{"compound": "amorphous Si3N4 with 4.3 NH2 and 4.3 NH per nm²", "system": "reaction N-H* + Mo(NMe2)4 → N-Mo(NMe2)3* + HNMe2 (Mo(NMe2)4 = tetrakis(dimethylamido)molybdenum) at a full inhibitor layer of acetylacetone (enol) (bound by Hacac + NH2* → C5H7O2* + NH3; 3.4 per nm²), 1.16 nm² cell", "method": "r2SCAN+rVV10", "remark": "not checked against measurements; from a constrained structure, not a true saddle; its edge-sharing tetrahedra may be unusually reactive; its electronic state is in doubt; one patch of a glass that a learned potential made; the slab has a lower form", "energy of the transition state with respect to the separated reactants [eV]": 6.25, "activation barrier relative to the adsorbed state [eV]": 7.19, "transition-state destabilization by the inhibitor (positive if raised), inhibited minus uninhibited surface at their respective best sites [eV]": 6.37}
{"compound": "a-Si2N2O", "system": "reaction Si-N + H2O → Si-OH + H-N of one molecule with one Si-N bond, a single 1.75 Å bond taken as typical, Si under attack has 1 Si–O and 3 Si–N bonds, leaving N bridges 3 Si with angles of 87° and 134° to the attacked bond", "method": "r2SCAN on r2SCAN+rVV10 geometries", "remark": "barely checked against measurements; a learned potential made the glass; probably about 0.2 eV too low, to judge by coupled cluster on molecules; the attacked bond doesn't fully break", "transition-state energy relative to the gas-phase molecule and pristine glass [eV]": 2.73}